Calculated properties

With HSE06-D3//r2SCAN+rVV10, we obtain for SiH$_3$(NiPr$_2$)/a-HfO$_2$ with 6.7 surface OH groups per nm² (coverage 0.84 per nm², intact) (remark: not checked against measurements; one small patch, and a learned potential made the glass) a ΔE$_{ads}$ (negative means binding) of -1.21 eV. With RPBE on rescaled r2SCAN geometries, we obtain for an isolated [010] nanowire with a diameter of 0.47 nm, made of RhSi (Pnma, orthorhombic) (4 atoms per repeat, as Rh2Si2, 300 K, current along the wire) (remark: not checked against measurements; very sensitive to the Fermi level) a ballistic electrical conductance for a chemical potential shift of -0.2 eV of 0.998 G₀, a ballistic electrical conductance for a chemical potential shift of -0.1 eV of 1.03 G₀, a ballistic electrical conductance for a chemical potential shift of +0.1 eV of 3.37 G₀ and a ballistic electrical conductance for a chemical potential shift of +0.2 eV of 4.20 G₀. Calculations on the surface step IrCl(CO)3* + AlCl2* → Ir(CO)3* + AlCl3* on the Al/Ir-terminated (110) face of IrAl with rev-vdW-DF2 (remark: this method missed its lab check; only an estimate, as no saddle converged) yield an activation barrier with respect to the separately adsorbed reactants of 0.04 eV. Calculations on Zr2Al (I4/mcm) with RPBE (remark: not checked against measurements) yield a λ of 0.578, a λ$_{tr}$ (∥ a) of 0.561, a c-axis transport electron–phonon coupling constant of 0.620 and a logarithmic average phonon frequency ω$_{log}$ of 13.7 meV.